Simulation summary

With DFT (r2SCAN), we obtain for tetragonal Al1 Ba1 F1 O4 Sr2 in I4/mcm a Sr quadrupolar coupling constant C_Q (absolute value) of 27.5 MHz, a highest nuclear quadrupole resonance frequency of strontium of 4.43 MHz, an aluminum electric field gradient (V_zz) of -1.76 ×10²¹ V/m², an electric field gradient asymmetry η at the aluminum nucleus of 0.00, an Al quadrupolar coupling constant C_Q (absolute value) of 6.24 MHz and a highest nuclear quadrupole resonance frequency of aluminum of 1.87 MHz.
Calculations on orthorhombic Ge1 Hg1 S1 in Pmmn with r2SCAN+rVV10 yield a S quadrupolar coupling constant C_Q (absolute value) of 2.38 MHz and a highest nuclear quadrupole resonance frequency of sulfur of 1.31 MHz.
Calculations on Ba4Ta3VO12 in Im-3m with r2SCAN+U yield a Ta quadrupolar coupling constant C_Q (absolute value) of 2325 MHz, a highest nuclear quadrupole resonance frequency of tantalum of 498 MHz and a vanadium electric field gradient (V_zz) of 0.00 ×10²¹ V/m².
With r2SCAN+U, we obtain for monoclinic Cl6 K1 Rb2 U1 in C2/m a K quadrupolar coupling constant C_Q (absolute value) of 1.03 MHz and a highest nuclear quadrupole resonance frequency of potassium of 0.519 MHz.
With DFT (r2SCAN), we obtain for hexagonal Ga3 Ir1 Sr2 in P6_3/mmc a Ga quadrupolar coupling constant C_Q (absolute value) of 40.1 MHz and a highest nuclear quadrupole resonance frequency of gallium of 20.3 MHz.
With r2SCAN+rVV10, we obtain for trigonal Cl6 Cs1 Sb1 Sr1 in P312 a Sr quadrupolar coupling constant C_Q (absolute value) of 15.3 MHz, a highest nuclear quadrupole resonance frequency of strontium of 2.55 MHz, an antimony electric field gradient (V_zz) of -0.166 ×10²¹ V/m², an electric field gradient asymmetry η at the antimony nucleus of 0.00, a Sb quadrupolar coupling constant C_Q (absolute value) of 2.18 MHz and a highest nuclear quadrupole resonance frequency of antimony of 0.653 MHz.
Calculations on MnNbMoO6 in P42nm with r2SCAN+U yield a Nb quadrupolar coupling constant C_Q (absolute value) of 84.6 MHz, a highest nuclear quadrupole resonance frequency of niobium of 13.4 MHz, a molybdenum electric field gradient (V_zz) of -1.63 ×10²¹ V/m², an electric field gradient asymmetry η at the molybdenum nucleus of 0.65, a Mo quadrupolar coupling constant C_Q (absolute value) of 0.866 MHz and a highest nuclear quadrupole resonance frequency of molybdenum of 0.243 MHz.
With DFT (r2SCAN), we obtain for orthorhombic Al2 Ca1 Pd1 in Cmcm a Pd quadrupolar coupling constant C_Q (absolute value) of 126 MHz, a highest nuclear quadrupole resonance frequency of palladium of 36.9 MHz, an aluminum electric field gradient (V_zz) of 2.38 ×10²¹ V/m², an electric field gradient asymmetry η at the aluminum nucleus of 0.17, an Al quadrupolar coupling constant C_Q (absolute value) of 8.45 MHz and a highest nuclear quadrupole resonance frequency of aluminum of 2.52 MHz.